Computed values

With optB88-vdW//rev-vdW-DF2, we obtain for the reaction CoCp(CO)2* → Co(cyclo[CCHCHCHCH])(CO)2* + H* on Co/Si-terminated CoSi(100) precovered with 5.1 I per nm² (1.56 nm² cell) (remark: the same calculation in rev-vdW-DF2 missed its lab check on clean surfaces' barriers; the barrier may be too high, as the path starts above the reactants' lowest state) an activation barrier from the adsorbed reactant of 0.83 eV, an energy of the transition state relative to the gas-phase reactant of 0.22 eV and an energy of the transition state less that on the clean surface, both relative to the gas of 2.25 eV. Calculations on an ordered monolayer of the thiol C8H18S (R-SH → RS* + ½ H2, R = octyl) on clean θ-TaN(0001) (Ta-terminated) (3.84 molecules per nm², 2 per cell) with BEEF-vdW on rev-vdW-DF2 geometries (remark: not checked against measurements) yield a work function of the uncoated surface of 5.25 eV. Calculations on SiH3CH3* → CH3* + SiH3* on tetragonal WSi2(112) (Si-terminated) with 12.9 O/nm² preadsorbed (1.24 nm² cell) with optB88-vdW//rev-vdW-DF2 (remark: not checked against measurements; the surface itself rearranges; may include a further rebuilding of the surface) yield a reaction energy (each species adsorbed separately) of -0.11 eV. Calculations on an In atom (bonded to 6 O at 2.09 to 2.31 Å) in amorphous In-Ga oxide (In:Ga = 3:1) (defect-free, quenched sample 7) with LAK on r2SCAN geometries (remark: such values missed their lab check, which had only other elements; a learned potential made the glass) yield a quadrupole coupling C_Q of ¹¹⁵In of -221 MHz. Calculations on Sb diffusion via vacancies in intermetallic RhAl in Pm-3m (starting from Sb on Rh's site and a vacancy of Rh, whose lowest pair has Sb moved to Al's site, rich limits set by the pure elements or spontaneous vacancies, ignoring other compounds) with optB86b-vdW on r2SCAN geometries (remark: the same calculation in r2SCAN missed its lab check; may not be converged with the cell's size; an upper bound; diffusion in real samples may be far faster) yield an activation energy of diffusion with equilibrium vacancies (Rh-rich) of 4.61 eV and an activation energy of diffusion with equilibrium vacancies (Al-rich) of 2.88 eV. With LAK on r2SCAN geometries, we obtain for an In atom (neighbours O at 2.05, 2.16, 2.19, 2.21, 2.36 and 2.60 Å; nearest metal Zn at 3.18 Å; 4.51 Å from the defect) at an O vacancy with one H 3.1 Å away (charge 0; as H on metal; the missing O was bonded to 2 In and 2 Ga; the metals nearest to the vacant site are Zn at 2.2 Å, In at 2.2 Å, In at 2.3 Å, In at 2.5 Å and Ga at 3.6 Å) in amorphous 3:2:1 indium-gallium-zinc oxide (remark: not checked against measurements; a learned potential made the glass; it may ionize in a larger cell; the isotropic part lacks core polarization; this form is never the stable one in HSE06) an isotropic ¹¹⁵In hyperfine coupling of 289 MHz, a principal ¹¹⁵In hyperfine value (smallest in size) of 287 MHz, a principal ¹¹⁵In hyperfine value (middle in size) of 287 MHz and a principal ¹¹⁵In hyperfine value (largest in size) of 294 MHz. Calculations on CH2CHCHC* → CHCHCHC* + H* on Al/Ru-terminated RuAl(110) with optB88-vdW//rev-vdW-DF2 (remark: the same calculation in rev-vdW-DF2 missed its lab check) yield an activation barrier from the adsorbed reactant of 0.34 eV. Calculations on a Cl atom (bonded to Nb, and to Ru of the surface; one of 2 alike) of intact adsorbed NbCl5 on (2×2)-O/Ru(0001) (0.25 ML, hcp hollow) (coverage 0.99 per nm²) with r2SCAN ΔSCF on r2SCAN+rVV10 geometries (remark: not checked against measurements) yield a core-level Cl 2p3/2 binding-energy shift (relative to Cl bonded to Nb in gaseous NbCl5, a mean over 5 such atoms, after adding the adsorbate-free surface's work function) of -2.09 eV, an initial-state part of the Cl 2p3/2 shift (relative to Cl bonded to Nb in gaseous NbCl5, a mean over 5 such atoms, after adding the adsorbate-free surface's work function) of 0.18 eV and a final-state (screening) part of the Cl 2p3/2 shift (relative to Cl bonded to Nb in gaseous NbCl5, a mean over 5 such atoms, after adding the adsorbate-free surface's work function) of -2.27 eV. With r2SCAN+rVV10, we obtain for an isolated In adatom at a close-packed step edge of Al(100) (remark: this method missed its lab check on barriers) a hopping barrier on the upper terrace of 0.305 eV, a hopping barrier along the step's foot of 0.159 eV, a barrier for descending the step by a hop, from its upper edge of 0.566 eV, a Ehrlich-Schwoebel barrier by a hop (descent saddle less terrace saddle) of 0.225 eV, a barrier for descending the step by exchange, from its upper edge of 0.775 eV and a Ehrlich-Schwoebel barrier by exchange (descent saddle less terrace saddle) of 0.433 eV. Calculations on the reaction SiHCl* → SiH* + Cl* (decomposition of an adsorbed fragment; the group's Cl moves to a surface Si atom that is two bonds from its site) bridging the two atoms of one dimer (Si and Si) on otherwise clean 2×1 surface of fully strained Si0.5Ge0.5(001) on Si, in-plane strain −2.0% (2.36 nm² cell) with transition-state theory on r2SCAN+rVV10 (remark: this method missed its lab check on barriers; may be too high, as neighbouring dimers tilt alike at a saddle; one random arrangement of the alloy) yield a log10 of the rate constant of crossing the barrier in s⁻¹ (400 °C) of 7.8, a log10 of the rate constant of crossing the barrier in s⁻¹ (600 °C) of 8.9, a log10 of the rate constant of crossing the barrier in s⁻¹ (800 °C) of 9.6 and a log10 of the rate constant of crossing the barrier in s⁻¹ (1000 °C) of 10.1. With RPBE//rev-vdW-DF2, we obtain for CH3CHCH2(ads) → CH2CHCH2(ads) + H(ads) on Al/Cu-terminated θ-CuAl2(101) (remark: the reactant is unbound in this method, so this means little) an activation barrier from the adsorbed reactant of 0.59 eV. With LC-ωPBE-D3(BJ)/SMD//B3LYP-D4, we obtain for the aqueous cleavage of the Si-O bond of Si(OH)3-OSi(NH2)3 (a cluster model of silicon oxynitride) by water (3 further explicit waters, in pure water, associative path) (remark: this method missed its lab check) a Gibbs energy of the reactant complex relative to the separated reactants (25 °C) of 0.8 kJ/mol, a Gibbs energy of the first intermediate relative to the separated reactants (adduct, 25 °C) of 56.4 kJ/mol, a Gibbs energy of the second transition state relative to the separated reactants (2 H transfers, 25 °C) of 71.9 kJ/mol, a Gibbs energy of the second intermediate relative to the separated reactants (adduct, 25 °C) of 33.3 kJ/mol, a Gibbs energy of the third transition state relative to the separated reactants (Si-O breaks, 25 °C) of 52.4 kJ/mol and a Gibbs energy of the product complex relative to the separated reactants (25 °C) of 16.2 kJ/mol. Calculations on Pca2₁ HfO2 with La on 6.25% and Ta on 6.25% of the cation sites ((001) film at +2% biaxial strain, one quasi-random Hf28La2Ta2O64 cell, uniform polarization reversal with the polar and spacer layers swapping roles) with HSE06 on r2SCAN+rVV10 geometries (remark: not checked against measurements; the path passes a structure below both polar states; the band's highest image may be no saddle; may be too low, as this method's own top may lie elsewhere) yield a switching barrier of 0.5 meV per formula unit. Calculations on one N2 molecule in amorphous SiOₓ with x = 1.75 (modelled as Si40O70) (at one cell's lowest site, centred 3.17 Å from the nearest atom of the undisturbed glass, closest contact N to O 3.17 Å, at rest) with r2SCAN+rVV10 (remark: the glass is a bond-switching model) yield a harmonic wavenumber of the guest with the glass held still (highest mode) of 2490 cm-1, a harmonic wavenumber of the guest with the glass held still (2nd highest mode) of 110 cm-1, a harmonic wavenumber of the guest with the glass held still (3rd highest mode) of 110 cm-1, a harmonic wavenumber of the guest with the glass held still (4th highest mode) of 60 cm-1, a harmonic wavenumber of the guest with the glass held still (5th highest mode) of 50 cm-1 and a harmonic wavenumber of the guest with the glass held still (6th highest mode) of 40 cm-1. With rev-vdW-DF2, we obtain for ring adsorbate cyclo[CH2CHCHCHCHCHCHCH] on η2-CuAl(001) (Al/Cu-terminated, b < c < a) a shortest bond from adsorbate C to surface Al of 2.06 Å and a longest C-C bond length within the adsorbate of 1.53 Å. Calculations on the recoil ejection of AlF2 from the surface of fluorinated α-Al2O3(0001), with 15.3 bridging F per nm², then modified (O replaced by 2 F: 1.5 per nm²) (kick along the outward normal to the group AlF2 as a whole, which has 3 Al-F bonds to the surface and whose Al lies 1.10 Å below the highest atom, 1.37 nm² cell at 0 K) with PBEsol on r2SCAN geometries (remark: not checked against measurements) yield a frozen-atom removal energy (to take neutral AlF2 far away with every atom frozen) of 8.01 eV.